compound  space group  theory  remark  mean electron mass [m_e]
Ga2AlSbAs2  Cm  MS-PBEl  -  0.06
ScZnAlO4  Imma  r²SCAN  -  0.39
CaCsSCl  R3m  r2SCAN+rVV10+SOC  doubtful  0.61
Cs2KAlH6  Fm-3m  DFT-LDA  -  0.36
CdMg3Te4  Pmm2  GGA-PBEsol  -  0.15
Ca3AsF3  P21/m  BLYP  -  0.48
CaSn4Se3S2  Cm  r²SCAN  doubtful  0.25
HgZnSTe  I212121  DFT-LDA  doubtful: the gap is so narrow that the bands may be inverted  0.03
Y2Sc2GaN5  Immm  r²SCAN  -  0.34
K2TeBr4I2  C2/m  DFT-LDA  -  0.58
Zn2SnSiN4  I-4  TM  -  0.19
LaIn2AuO6  P-1  r²SCAN  doubtful  1.49
Na3Li2I5  Imm2  GGA-PBEsol  -  0.29
HgAl4Sb4S  R3m  r²SCAN  -  0.13
Ga2LuAlS6  R3  GGA-PBEsol  -  0.22
Sn4SSe2Te  R3m  r²SCAN  doubtful: the gap is so narrow that the bands may be inverted  0.15
Rb2Au2HfS4  C222  r²SCAN  -  0.32
TlTaF6  R-3m  TASK  doubtful  6.12
Ag3TaSe2Te2  Cmm2  r²SCAN  -  1.02
Au4Se4BrCl3  P1  r2SCAN+D3(BJ)  -  0.30
CsTl2NbTe4  I-42m  AM05  doubtful  0.91
Cs2SnCl4I2  I4/mmm  DFT-LDA  -  0.31
CuIn3P2Se2  P-4m2  HLE17  -  0.07
SnGe3Se8  P-4  GGA-PBEsol  -  0.35